At the GGA-PBEsol level, CrN₂W (space group Cm) shows a mean W-site bond distance (CN = 5) of 2.078 Å.